At the PET-MAD-S 1.6+D3(BJ) (machine-learned potential) level, Br2HfS2 (space group P-1, triclinic) shows a bulk modulus of 22 GPa.